{"formula": "Nb5Mo", "sg": "P4/mmm", "case": "Mn substituting for Nb (site 1 of 3), 1 in 20", "xc": "OFR2", "density of states within about 0.4 eV of the Fermi level [states/eV per atom]": 1.125}
{"formula": "AsCu4Ge3La2", "sg": "P4mm", "case": "silicon dopant on a germanium site (Si_Ge) (site 1 of 3), 1 out of 9", "xc": "HSEsol", "density of states within about 0.4 eV of the Fermi level [states/eV per atom]": 0.145}
{"formula": "ScHf2Zn9", "sg": "C2/m", "xc": "HSEsol", "density of states within about 0.4 eV of the Fermi level [states/eV per atom]": 0.496}
{"formula": "ordered Rh7Si0.5Ge0.5", "sg": "Fmm2", "xc": "AM05", "density of states within about 0.4 eV of the Fermi level [states/eV per atom]": 1.296}